First-principles data

| Compound | Space group | Case | Method | Remark | Result |
|---|---|---|---|---|---|
| α-alumina | R3̄c | Cᵢ defect, net charge +4 per defect, number density 1 x 10^20/cm^3, scattering by free charge carriers excluded | PBEsol (partly with r2SCAN force constants) + T-matrix and Boltzmann transport | the same calculation in r2SCAN missed its lab check on dopants that give free carriers; the defect's scattering is probably a little low | mean defect-induced phonon scattering rate at 2 THz 1.4 ns⁻¹; mean defect-induced phonon scattering rate at 3 THz 6.7 ns⁻¹; mean defect-induced phonon scattering rate at 4 THz 25 ns⁻¹; mean defect-induced phonon scattering rate at 6 THz 250 ns⁻¹; mean defect-induced phonon scattering rate at 8 THz 280 ns⁻¹; mean defect-induced phonon scattering rate at 12 THz 300 ns⁻¹ |
| wurtzite GaN doped with 8.33% Y on the cation sites | - | (0001) film, biaxial strain ε = -3%, one Ga₄₄Y₄N₄₈ quasirandom cell, lowest-lying unconstrained +P to −P path found, 48 f.u. | r2SCAN+rVV10 | not checked against measurements | ΔEsw (switching barrier) 108.9 meV per formula unit |
| CH₂C(CH)C(CH₂)O on Ru(101̄1) | - | - | optB88-vdW//rev-vdW-DF2 | the same calculation in rev-vdW-DF2 missed its lab check | formation energy (gas-phase references: CH₄, H₂O, H₂) 3.82 eV |
| wurtzite AlN doped with 16.7% La on the cation sites | - | zero stress, one Al₄₀La₈N₄₈ special quasirandom structure (SQS) | HSE06 | the same calculation in r2SCAN+rVV10 missed its lab check | squared thickness-mode coupling factor k_t² 3.9 % |